With rigid-ion Morse (force field), we obtain for orthorhombic Li2Si2O5 [Ccc2, no. 37] ((001)-plane biaxial strain: +2%) a ΔE vs. the undeformed cell of 5.210 meV/atom and a mean in-plane normal stress in the tension-positive convention of 3.465 GPa. With PBE+D3(BJ), we obtain for tetragonal CuTlSe2 [I-42d, no. 122] (biaxially strained by +1.5% in the (001) plane, cell otherwise fixed) a ΔE vs. the undeformed cell of 3.997 meV/atom and a mean in-plane normal stress in the tension-positive convention of 1.529 GPa. Calculations on monoclinic OsSbS [P21/c, no. 14] (+4.5% strain applied along the [100] axis) with SevenNet-l3i5 (machine-learned potential) yield a ΔE vs. the undeformed cell of 12.69 meV/atom and a uniaxial stress (tension positive) of 4.753 GPa. With PET-MAD-S 1.6 (machine-learned potential), we obtain for monoclinic BaZrSb6 [C2/m, no. 12] (biaxially strained by +2.4% in the (001) plane, cell otherwise fixed) a ΔE vs. the undeformed cell of 7.855 meV/atom and a mean in-plane normal stress in the tension-positive convention of 1.569 GPa. Calculations on H4NF [P63mc] (-0.5% biaxial strain in the (0001) plane) with PET-OMat-S (machine-learned potential) yield a ΔE vs. the undeformed cell of 0.053 meV/atom and a mean in-plane normal stress in the tension-positive convention of -0.157 GPa. With PBE, we obtain for tetragonal HfZrGe2O8 [I-4, no. 82] ((001)-plane biaxial strain: -1%) a ΔE vs. the undeformed cell of 3.405 meV/atom and a mean in-plane normal stress in the tension-positive convention of -4.735 GPa. Calculations on Sc8InGaAl2N12 [P-1] (-4.5% biaxial strain in the (001) plane, other dimensions held) with PBE yield a ΔE vs. the undeformed cell of 80.11 meV/atom and a mean in-plane normal stress in the tension-positive convention of -28.65 GPa. With GFN1-xTB (tight binding), we obtain for 3C-SiC (shear strain of +3% between the [001] and [110] directions) a ΔE vs. the undeformed cell of 5.602 meV/atom and a tangential stress of 5.311 GPa. With PET-MAD-S 1.6 (machine-learned potential), we obtain for PbSi4C5 [R3m] (+1.2% biaxial strain in the (0001) plane) a ΔE vs. the undeformed cell of 4.915 meV/atom and a mean in-plane normal stress in the tension-positive convention of 5.321 GPa. Calculations on an atomically thin sheet of NiO (+0.75% equibiaxial in-plane strain) with CHGNet 0.3.0 (machine-learned potential) yield a ΔE vs. the undeformed cell of 0.884 meV/atom and an average in-plane stress (tensile positive) of 0.322 N/m. With MACE-MPA-0 (machine-learned potential), we obtain for monoclinic YNbO4 [P21, no. 4] (+0.75% strain applied along the [001] axis) a ΔE vs. the undeformed cell of 0.430 meV/atom and a uniaxial stress (tension positive) of 1.477 GPa. Calculations on ceria (CeO2) [Fm-3m] (+0.5% biaxial strain in the (111) plane) with LAK yield a ΔE vs. the undeformed cell of 0.275 meV/atom and a mean in-plane normal stress in the tension-positive convention of 1.027 GPa. With PBE, we obtain for monoclinic Cs4PbSnSe6 [Cm, no. 8] ((001)-plane biaxial strain: +2%) a ΔE vs. the undeformed cell of 1.729 meV/atom and a mean in-plane normal stress in the tension-positive convention of 0.330 GPa. With PET-OMat-S+D3(BJ) (machine-learned potential), we obtain for monoclinic WMoSSe3 [Cm, no. 8] (shear strain of +1.8% between the [010] and [100] directions) a ΔE vs. the undeformed cell of 0.389 meV/atom and a tangential stress of 0.354 GPa. With PET-MAD-S 1.6+D3(BJ) (machine-learned potential), we obtain for orthorhombic Al2Se2ClBr [Pmm2, no. 25] ((001)-plane biaxial strain: -1.2%) a ΔE vs. the undeformed cell of 2.829 meV/atom and a mean in-plane normal stress in the tension-positive convention of -1.694 GPa. Calculations on SiGe [P3m1] (+0.75% biaxial strain in the (0001) plane) with PET-OMAD-S (machine-learned potential) yield a ΔE vs. the undeformed cell of 1.275 meV/atom and a mean in-plane normal stress in the tension-positive convention of 1.269 GPa. Calculations on monoclinic KYAg8 [C2/m, no. 12] ((001)-plane biaxial strain: -3%) with MACE-MPA-0 (machine-learned potential) yield a ΔE vs. the undeformed cell of 5.907 meV/atom and a mean in-plane normal stress in the tension-positive convention of -1.197 GPa. With PET-OMat-S (machine-learned potential), we obtain for rutile (TiO2) (uniaxial [100] strain of +2%, laterally clamped) a ΔE vs. the undeformed cell of 3.471 meV/atom and a uniaxial stress (tension positive) of 5.178 GPa. Calculations on trigonal InAl2P3 [P3m1, no. 156] (+2% strain applied along the [1-100] axis) with LAK yield a ΔE vs. the undeformed cell of 3.409 meV/atom and a uniaxial stress (tension positive) of 2.446 GPa. Calculations on tetragonal ZrO2 [P42/nmc, no. 137] ((110)-plane biaxial strain: +3%) with rigid-ion Morse (force field) (remark: doubtful) yield a ΔE vs. the undeformed cell of 43.29 meV/atom and a mean in-plane normal stress in the tension-positive convention of 19.86 GPa. Calculations on cubic Li [Fm-3m, no. 225] ((111)-plane biaxial strain: +3%) with PET-MAD-S 1.6 (machine-learned potential) yield a ΔE vs. the undeformed cell of 3.811 meV/atom and a mean in-plane normal stress in the tension-positive convention of 0.929 GPa. With r²SCAN, we obtain for hexagonal MoRu9 [P-6m2, no. 187] ((0001)-plane biaxial strain: -1%) (remark: doubtful) a ΔE vs. the undeformed cell of 6.058 meV/atom. Calculations on monoclinic LiBi8InTe14 [P2/m, no. 10] (uniaxial [010] strain of -4.5%, laterally clamped) with PBE+D3(BJ) yield a ΔE vs. the undeformed cell of 16.40 meV/atom and a uniaxial stress (tension positive) of -3.601 GPa. Calculations on monoclinic NiP2 ((100)-plane biaxial strain: +0.8%) with LDA yield a ΔE vs. the undeformed cell of 2.546 meV/atom and a mean in-plane normal stress in the tension-positive convention of 3.630 GPa. Calculations on rock-salt SnAs [Fm-3m] (+2.4% shear strain between [110] and [001]) with PBE (remark: doubtful: the k-mesh, or the interpolation on it, may be too coarse) yield a ΔE vs. the undeformed cell of 1.226 meV/atom and a tangential stress of 0.704 GPa. Calculations on cubic SiGe3C4 [P-43m, no. 215] ((111)-plane biaxial strain: +1.5%) with LDA yield a ΔE vs. the undeformed cell of 8.073 meV/atom and a mean in-plane normal stress in the tension-positive convention of 7.564 GPa. Calculations on tetragonal Ba2LiScO4 [P4/mmm, no. 123] (biaxially strained by +1% in the (001) plane, cell otherwise fixed) with PBEsol (remark: doubtful) yield a ΔE vs. the undeformed cell of 1.997 meV/atom. With PBE, we obtain for rhombohedral Sr2HgB2O6 [R-3m, no. 166] ((0001)-plane biaxial strain: -1%) a ΔE vs. the undeformed cell of 1.958 meV/atom and a mean in-plane normal stress in the tension-positive convention of -2.316 GPa. Calculations on cotunnite (PbCl2) [Pnma, no. 62] (-1.6% strain applied along the [100] axis) with PBEsol yield a ΔE vs. the undeformed cell of 0.639 meV/atom and a uniaxial stress (tension positive) of -0.501 GPa. With PET-OMAD-S+D3(BJ) (machine-learned potential), we obtain for rhombohedral In2AlGaO6 [R3, no. 146] (biaxially strained by +2.4% in the (0001) plane, cell otherwise fixed) a ΔE vs. the undeformed cell of 18.69 meV/atom and a mean in-plane normal stress in the tension-positive convention of 11.04 GPa. With r2SCAN+D3(BJ)-ATM, we obtain for LaBiAl2O6 [R32] (+2% biaxial strain in the (0001) plane, other dimensions held) a ΔE vs. the undeformed cell of 13.17 meV/atom and a mean in-plane normal stress in the tension-positive convention of 9.391 GPa. Calculations on ReWMo2O12 [I4mm] (+2.4% uniaxial strain along [001]) with MACE-MPA-0 (machine-learned potential) yield a ΔE vs. the undeformed cell of 2.735 meV/atom and a uniaxial stress (tension positive) of 2.319 GPa.